DFT results

Calculations on the (010) facet of orthorhombic ScFeCo2Sb2 (Pmn21) (8.2 Å film) with HSE06 (remark: doubtful) yield an E_vac − EF of 3.82 eV.
With HSE06, we obtain for monoclinic CsRb2LaF6 (C2/m) a calculated Eg (direct) of 7.526 eV.
With HSE06, we obtain for the (11-20) facet of rhombohedral RbTmO2 (R-3m) (3.4 Å film) (remark: doubtful: it includes the strain energy of another functional's geometry) a surface formation energy of 0.04 J/m2.
Calculations on Hf substituting for Sb in Cu3SbS4 (Pmn21) (1 in 4) with HSE06 yield a substitutional energy of -3.28 eV.
Calculations on a neutral Si_i center in langasite-type Ba3Fe3Si2TaO14 (46-atom cell, from the pure elements) with r²SCAN (remark: not the ground state) yield an energy of formation of -1.39 eV.
Calculations on a neutral O_i center in tetragonal Nb2Cr (I4/mmm) (27-atom cell) with MVS yield a D(E) averaged from about 0.4 eV below to about 0.4 eV above EF of 0.968 states/eV per atom.
With r²SCAN, we obtain for the (001) facet of monoclinic CoRuP2 (P21/m) (5.8 Å film) (remark: doubtful) a D(E) averaged from about 0.2 eV below to about 0.2 eV above EF of 0.737 states/eV per atom.
With GGA-PBEsol, we obtain for a neutral Mn_Ge center (site 1 of 3) in hexagonal HfMn6Ge6 (P6/mmm) (39-atom cell) (remark: doubtful) a D(E) averaged from about 0.4 eV below to about 0.4 eV above EF of 0.647 states/eV per atom, a spin polarization P close to the Fermi level of 16.61 %, a total spin magnetic moment of the cell of 29.76 Bohr magnetons and a highest spin moment of any atom of 2.607 Bohr magnetons.